Simulation summary

HISS predicts that the As_O defect in FeMoO₄ in F4̄3m, no. 216 (substituted fraction x = 1/16) has a density of states N(E) averaged over approximately EF ± 0.4 eV of 0.000 states/eV per atom, a M_tot per cell of 17 μ_B and a maximum site-projected spin moment of 3.678 μ_B. DFT-LDA predicts that the neutral Nᵢ defect in MnIr₂Co in P4/mmm, no. 123 (periodic cell with 32 atoms) (remark: doubtful) has a density of states N(E) averaged over approximately EF ± 0.4 eV of 1.206 states/eV per atom, a DOS spin polarization near EF of 37.06 %, a M_tot per cell of 16.8 μ_B and a maximum site-projected spin moment of 2.677 μ_B.